{"compound": "CoNiAs", "space_group": "Amm2", "method": "r²SCAN", "formation energy [eV/atom]": -0.1}
{"compound": "CaTi5O11", "space_group": "P21/c", "method": "r²SCAN", "formation energy [eV/atom]": -3.3}
{"compound": "Nb2VC2", "space_group": "R-3m", "method": "r²SCAN", "formation energy [eV/atom]": -0.6}
{"compound": "manganese selenophosphate", "space_group": "R-3", "method": "r2SCAN+rVV10", "formation energy [eV/atom]": -0.5}
{"compound": "Na4TeO5", "space_group": "P-1", "method": "r2SCANh", "formation energy [eV/atom]": -1.7}
{"compound": "Y2InSe", "space_group": "R-3m", "method": "r2SCAN+rVV10", "formation energy [eV/atom]": -1.3}
{"compound": "CdZr3N2", "space_group": "P63/mmc", "method": "r²SCAN", "formation energy [eV/atom]": -1.3}
{"compound": "LiBiSiO4", "space_group": "Pna21", "method": "r²SCAN", "formation energy [eV/atom]": -2.3}
{"compound": "TaW3BeB3", "space_group": "Pmm2", "method": "r²SCAN", "formation energy [eV/atom]": -0.5}
{"compound": "Pd8Au2Al", "space_group": "C2/m", "method": "r²SCAN", "formation energy [eV/atom]": -0.3}
{"compound": "MgRh3", "space_group": "Pm-3m", "method": "r²SCAN", "formation energy [eV/atom]": -0.2}
{"compound": "NaNi6Ge4", "space_group": "P-6m2", "method": "r²SCAN", "formation energy [eV/atom]": -0.3}